Computed values

Compound; Symmetry; Theory; Hyperbolic bandwidth [eV]; Mean imaginary dielectric constant ε₂ due to interband transitions at wavelengths of 800 to 2500 nm
La₃CoAl; #12; DFT (r2SCAN); 0.00; 42
SrMg₂; #74; DFT (r2SCAN); 0.00; 39
V2PdC; R-3m; DFT (r2SCAN); 0.00; 42
ScAu₄; #87; DFT (r2SCAN); 0.00; 18
Zr₁₀Bi₃Sb₃; #189; DFT (r2SCAN); 0.00; 35
Sc₄SnC₂Sb; #187; DFT (r2SCAN); 0.32; 22
Sr₃Ag₂Ga₉; #71; DFT (r2SCAN); 0.00; 39
Y₂Ni₃Ru; #166; DFT (r2SCAN); 0.00; 53
Ni9InSi2; P4/mmm; DFT (r2SCAN); 0.00; 62
La₂PdGa₁₀; #139; DFT (r2SCAN); 0.00; 49
Y3Ni8Ga; R3m; DFT (r2SCAN); 0.00; 44
CrPt₆Sn; #123; DFT (r2SCAN); 0.00; 36
Mg8Ir; I4/mmm; DFT (r2SCAN); 0.00; 54
La4GaSeS2; P2/m; r2SCAN+rVV10; 0.00; 21
TaMo₅; #65; DFT (r2SCAN); 0.00; 32
MoPd₄Au; #47; DFT (r2SCAN); 0.00; 54
BaSrCa₂Pt; #123; DFT (r2SCAN); 0.00; 21
Ba₄PdCu₃; #25; DFT (r2SCAN); 0.00; 21
LaCu₅Ga₂; #71; DFT (r2SCAN); 0.00; 52
Y₂NiAlSi; #44; DFT (r2SCAN); 0.00; 38
LaPd2Al3; Cmcm; DFT (r2SCAN); 0.00; 32
Sc6IrSe2; P-62m; DFT (r2SCAN); 0.00; 33
CuPtTe4; P2/m; r2SCAN+rVV10; 0.00; 31
TaNb₆Sb; #38; DFT (r2SCAN); 0.00; 59